Simulation summary

reaction Rh(EtCp)(chd)* → Rh(EtCp)* + chd* on Rh(111) precovered with 1.3 (EtCp) per nm², 1.57 nm² cell, chd: 1,3-cyclohexadiene; r2SCAN+rVV10//rev-vdW-DF2 (remark: the same calculation in rev-vdW-DF2 missed its lab check on clean surfaces' barriers; a lower path may have been missed; only an estimate, as no saddle converged; the slab's lower magnetic state isn't used); E$_a$ from the adsorbed reactant 2.85 eV; transition-state energy relative to the gas-phase reactant 1.30 eV
decomposition of chemisorbed or physisorbed CH$_3$F to surface-bound CH$_3$ and F on Al/Ru-terminated RuAl(110); rev-vdW-DF2 (remark: this method missed its lab check; the saddle is mainly another motion than the bond's breaking; further bonds break past the saddle); E$_a$ from the adsorbed reactant 0.51 eV; transition-state energy relative to the gas-phase reactant 0.24 eV
the reaction Ir(CH2CHCH2)3* → Ir(CH2CHCH2)2(CH2CHCH)* + H* on Ir(111) precovered with 5.6 NH per nm², 1.61 nm² cell; rev-vdW-DF2 (remark: this method missed its lab check on clean surfaces' barriers; the layer has a lower arrangement that the search missed; the search may have missed a lower arrangement of the layer); E$_a$ from the adsorbed reactant 0.78 eV; transition-state energy relative to the gas-phase reactant 0.00 eV
reaction Cu(Cp)* → Cu(cyclo[CCHCHCHCH])* + H* on Cu(111); RPBE//rev-vdW-DF2; E$_a$ from the adsorbed reactant 2.14 eV
reaction Ru(EtCp)(dmpd)* → Ru(CH3C(CH2)CHC(CH2)CH2)(EtCp)* + H* on Ru(10-15) precovered with 5.9 O per nm², 1.69 nm² cell, dmpd: 2,4-dimethylpentadienyl; r2SCAN+rVV10//rev-vdW-DF2 (remark: the same calculation in rev-vdW-DF2 missed its lab check on clean surfaces' barriers; the layer rearranges into a higher form than its reference, and a lower one may exist; the search may have missed a lower arrangement of the layer); E$_a$ from the adsorbed reactant 1.05 eV; transition-state energy relative to the gas-phase reactant -2.42 eV
the reaction Co(EtCp)2* → Co(cyclo[C(CHCH3)CHCHCHCH])(EtCp)* + H* on Si-terminated CoSi2(111) precovered with 4.7 I per nm², 1.49 nm² cell; r2SCAN+rVV10//rev-vdW-DF2 (remark: the same calculation in rev-vdW-DF2 missed its lab check on clean surfaces' barriers; includes a transfer of charge that depends on the cell, and is probably overstated); E$_a$ from the adsorbed reactant 1.15 eV
dissociation of adsorbed SiF$_2$CH$_3$ into adsorbed CH$_3$ and SiF$_2$ on Si/Ti-terminated C54-TiSi$_2$(131) (axis setting a < b < c); r2SCAN+rVV10//rev-vdW-DF2 (remark: the same calculation in rev-vdW-DF2 missed its lab check); E$_a$ from the adsorbed reactant 0.76 eV
the reaction Mo((CH3)3CN)2(N(CH3)2)2* → Mo((CH3)3CN)2(N(CH3)2)* + N(CH3)2* on Mo(321) precovered with 7.8 O per nm², 1.67 nm² cell; optB88-vdW//rev-vdW-DF2 (remark: the same calculation in rev-vdW-DF2 missed its lab check on clean surfaces' barriers; the layer rearranges into a higher form than its reference, and a lower one may exist; it may split as it lands); E$_a$ from the adsorbed reactant 0.58 eV
reaction Al(dmap)Cl* → Al(dmap)* + Cl* on Al/Cu-terminated η2-CuAl(001) (axes b < c < a), dmap: 1-dimethylamino-2-propoxide; r2SCAN+rVV10//rev-vdW-DF2 (remark: the same calculation in rev-vdW-DF2 missed its lab check; the saddle has no imaginary mode on a rigid slab); E$_a$ from the adsorbed reactant 0.47 eV
HfSi(210) surface reaction SiBrI$_2$* → SiI$_2$* + Br* (Si-terminated slab, cell edges b < c < a); rev-vdW-DF2 (remark: this method missed its lab check; the saddle is mainly another motion than the bond's breaking; further bonds break past the saddle); E$_a$ from the adsorbed reactant 0.05 eV
loss of one O atom from adsorbed CHCCHCHO to the Pt(111) surface, leaving CHCHCCH* and O*; rev-vdW-DF2 (remark: this method missed its lab check); E$_a$ from the adsorbed reactant 1.61 eV
CHCNH$_2$(ads) → CHCNH(ads) + H(ads) on Al/Cu-terminated θ-CuAl$_2$(101); RPBE//rev-vdW-DF2 (remark: the surface itself rearranges); E$_a$ from the adsorbed reactant 1.58 eV; transition-state energy relative to the gas-phase reactant -0.25 eV